Computed values

amorphous Si3N4 with 4.3 NH2 and 4.3 NH per nm², Mo(CO)6 adsorbed on a full inhibitor layer of 1,2,4-triazole (bound by triazole + NH2* → C2H2N3* + NH3; 3.4 per nm²), 1.16 nm² cell
functional: HSE06-D3(BJ)//r²SCAN+rVV10
remark: not checked against measurements; one patch of a glass that a learned potential made; the slab has a lower form
molecular ΔE_ads (negative for binding): -0.68 eV

bare Cu(111), dichlorobis(cyclopentadienyl)hafnium adsorbed on a full inhibitor layer of aniline (bound by aniline → C6H6N* + ½ H2; 5.4 per nm²), less one molecule per cell,, 1.48 nm² cell
functional: optB88-vdW//r²SCAN+rVV10
remark: not checked against measurements
molecular ΔE_ads (negative for binding): -0.83 eV

a-SiO2 slab with 4.1 surface OH per nm², Mo(CO)6 adsorbed on a full inhibitor layer of trimethoxy(phenyl)silane (bound by SiPh(OMe)3 + H* → SiC8H11O2* + CH4O; 2.1 per nm²), less one molecule per cell,, 1.45 nm² supercell
functional: HSE06-D3(BJ)//r²SCAN+rVV10
remark: not checked against measurements; one patch of a glass that a learned potential made; the reference layer relaxed to a lower form; the slab has a lower form
molecular ΔE_ads (negative for binding): -0.89 eV

clean (110) surface of tungsten, trimethoxy(phenyl)silane adsorbed, 1.13 nm² supercell
functional: rev-vdW-DF2//r²SCAN+rVV10
remark: this method missed its lab check on desorption; crowded by its periodic images
molecular ΔE_ads (negative for binding): -4.04 eV

TiN(111) ending in a complete oxygen layer at the would-be nitrogen sites, with every third O atom bonded to H, pentakis(dimethylamido)tantalum adsorbed, 0.93 nm² supercell
functional: optB88-vdW//r²SCAN+rVV10
remark: not checked against measurements
molecular ΔE_ads (negative for binding): -1.34 eV

clean (0001) surface of ruthenium, H2 adsorbed on a full inhibitor layer of ethanol (bound by EtOH → C2H5O* + ½ H2; 5.7 per nm²), 1.57 nm² supercell
functional: rev-vdW-DF2//r²SCAN+rVV10
remark: r2SCAN+rVV10 missed its lab check on layers' densities and losses; includes a rearrangement of the surface; the adsorbed molecule has a nearly broken bond
molecular ΔE_ads (negative for binding): -0.09 eV

a-HfO2 slab with 6.7 surface OH per nm², HfI4 adsorbed on a full inhibitor layer of (dimethylamino)trimethylsilane (bound by SiMe3(NMe2) + H* → SiC3H9* + C2H7N; 2.5 per nm²), 1.19 nm² supercell
functional: rev-vdW-DF2//r²SCAN+rVV10
remark: not checked against measurements; one patch of a glass that a learned potential made
molecular ΔE_ads (negative for binding): -0.54 eV

clean (110) surface of molybdenum, tetrakis(dimethylamido)hafnium adsorbed, 1.12 nm² supercell
functional: r²SCAN+rVV10
molecular ΔE_ads (negative for binding): -3.72 eV

a-Al2O3 slab with 7.2 surface OH per nm², bis(cyclopentadienyl)dihydridomolybdenum adsorbed on a full inhibitor layer of bis(dimethylamino)dimethylsilane (bound by SiMe2(NMe2)2 + H* → SiC4H12N* + C2H7N; 1.8 per nm²), 1.11 nm² supercell
functional: rev-vdW-DF2//r²SCAN+rVV10
remark: not checked against measurements; one patch of a glass that a learned potential made; the slab has a lower form
molecular ΔE_ads (negative for binding): -0.54 eV